[LAK on r²SCAN geometries] low-density a-InGaZnO4 (ρ = 5.53 g/cm³), O atom (bonded to 1 In, 1 Ga and 1 Zn at 1.82 to 2.18 Å), defect-free, quenched sample 8 (remark: such values missed their lab check; a learned potential made the glass): quadrupole coupling C_Q of ¹⁷O = 4.15 MHz
[r²SCAN with semicore states] amorphous Ga-Zn oxide (Ga:Zn = 1:5), O atom (bonded to 1 Ga and 3 Zn at 1.87 to 2.08 Å), defect-free, quenched sample 1 (remark: such values missed their lab check; a learned potential made the glass): quadrupole coupling C_Q of ¹⁷O = -3.06 MHz